Simulation summary

When Li3B in Fm-3m is calculated with PBE, the calculated density is 1.17 g/cc, the E_hull (compound itself excluded from the hull) is 446 meV atom⁻¹, the E_coh is 2.40 eV per atom and the N(EF) is 0.42 per eV per atom.
When AgWF8 in P21/m is calculated with r²SCAN+U, the calculated density is 5.32 g/cc.
We ran r2SCAN on copper ruthenium oxide (CuRuO2) in R-3m and found that its net magnetization is 0.2 μ_B/atom.
When (C2H6SBr)2(TeBr6) in P-1 is calculated with r²SCAN+D4, the cell volume per atom is 19 Å³ per atom.
When osmium aluminum silicide (Os3Al4Si) in P4/mmm is calculated with r2SCAN, the E_form is -0.5 eV per atom.
We ran HSEsol on cesium thallium tin telluride (CsTlSn2Te6) in P1 and found that its E_form is -0.4 eV per atom.
We ran HSE06 on calcium niobium nitride (Ca3NbN3) in Cmcm and found that its calculated band gap is 1.2 eV.
We ran PBE on Tm3Sc3S8 in R-3m and found that its calculated density is 5.05 g/cc, its E_hull (compound itself excluded from the hull) is 98 meV atom⁻¹ and its N(EF) is 0.23 per eV per atom.
When the Np-Pt-In compound Np2Pt2In in P4/mbm is calculated with r2SCAN, the net magnetization is 0.0 μ_B/atom.
When La2AgIn in Fm-3m is calculated with PBE, the calculated density is 6.93 g/cc, the E_hull (compound itself excluded from the hull) is 9 meV atom⁻¹, the E_coh is 3.71 eV per atom and the N(EF) is 1.15 per eV per atom.
We ran r2SCAN on the Li-Rh-Bi compound LiRh2Bi in Fm-3m and found that its cell volume per atom is 16 Å³ per atom.
We ran r²SCAN+rVV10 on calcium lead iron oxide (CaPbFe2O6) in Fm-3m and found that its highest magnetic moment on any atom is 3.07 μB, its μ0M is 0.81 T, its magnitude of the spin polarisation of the Fermi-level density of states is 0.0 % and its magnetic energy difference ΔE = E_other − EFM (lowest-energy other order) is 6 meV per magnetic atom.
We ran DD-r²SCANH with spin-orbit coupling on LaLuO2F2 in P2/c and found that its calculated band gap is 7.8 eV.
When Nb3Os5H2 in Cmmm is calculated with r2SCAN, the calculated density is 15.97 g/cc, the E_coh is 6.49 eV per atom and the N(EF) is 0.50 per eV per atom.
When perovskite PrMnO3 is calculated with r²SCAN+U (remark: 4f moments left out), the net magnetization is 0.8 μ_B/atom.
We ran HSE06 on LiAgCrF6 in P312 and found that its net magnetization is 0.0 μ_B/atom.